Calculations on Zr2V3Fe9P7 (zirconium vanadium iron phosphide) (space group #174) with PBE yield a cell length a of 9.139 Å and a c lattice constant of 3.582 Å.
With r2SCAN, we obtain for ordered NbTi3Si3.5Ge0.5 (space group #47) (4 GPa) a cell length a of 3.579 Å, a lattice parameter b of 4.306 Å, a c lattice constant of 15.12 Å, a volumetric mass density of 5.290 g/cc, an average nearest-neighbor distance ⟨d_NN⟩ of 2.589 Å and a minimum first-shell distance around Si of 2.548 Å.